DFT results

With r²SCAN+rVV10, we obtain for tetragonal LiPd2ScTe2 [I-42d] a volume per atom of 20.9 Å³/atom. Calculations on orthorhombic Pd17Se14 [Cmmm] with GGA-PBEsol yield a ΔEf of -0.27 eV per atom. Calculations on hexagonal Sc3Mn3Al7Si5 [P6_3/mmc] with r²SCAN yield a bulk modulus B of 126 GPa. With r²SCAN, we obtain for the (103) surface of Ba2Sr3O(O2)4 [C2] a valence band maximum below the vacuum level of 4.60 eV. Calculations on monoclinic MoPt3 [C2/m] with r²SCAN yield a bulk modulus B of 286 GPa. With r²SCAN, we obtain for orthorhombic CaTe2O7 [Imma] a bulk modulus B of 119 GPa. With r²SCAN, we obtain for triclinic SrMo2O7 [P-1] a shear modulus of 30 GPa and a Young's modulus E of 74 GPa. Calculations on monoclinic ZnAl2TiN4 [Pc] (start: r²SCAN) with G0W0@r²SCAN yield a min. Eg^dir (G0W0, r2SCAN start) of 5.01 eV and a lowest direct bandgap relative to the fundamental bandgap (one-shot GW from r2SCAN) of 0.31 eV. With r²SCAN, we obtain for tetragonal SrThNi4Ge2As2 [P4/mmm] a magnetization M of 0.00 μ_B/atom. With r²SCAN, we obtain for rhombohedral RbIn3Ta3WO12 [R-3m] a volume per atom of 14.9 Å³/atom. Calculations on tetragonal La12YAl3N6 [P4/mmm] with r²SCAN yield a crystallographic density Dx of 5.98 g cm⁻³, an energy relative to competing phases of 34 meV per atom, an atomization energy per atom of 5.16 eV per atom and a DOS(EF) of 0.43 per eV per atom. With r²SCAN+U, scaled to measurement, we obtain for tetragonal ordered Mg0.75Zn0.25O [I4/mmm] (ion: Mn2+, site: Mg) a Mn²⁺ emission energy (r2SCAN+U) of 1.69 eV. With the study of adsorption in HSE06+D4 (starting from r²SCAN's structures), we obtain for the (80-1) surface of Cu4Mg4NiO9 [C2/m] (slab: large) an OH adsorption energy (HSE06+D4) of 1.61 eV. With DFT-LDA, we obtain for tetragonal Sc4NbGe3 [I4/mcm] a crystallographic density Dx of 5.69 g cm⁻³, an energy relative to competing phases of 20 meV per atom and a DOS(EF) of 0.80 per eV per atom. Calculations on Ca8PtGe15O40 [P2] (gap: own, wavelength: 589, thickness: 500) with r²SCAN yield a calculated blueshift of the optical absorption onset from the electronic band gap of 0.38 eV, a calculated Kane energy EP of the lowest direct interband transition of 0.00 eV, a refractive index n (λ = 589 nm) of 1.92 and a birefringence Δn at 589 nm of 0.086. Calculations on trigonal BaLaCuZnSi2 [P3m1] with r²SCAN yield a volume per atom of 24.0 Å³/atom.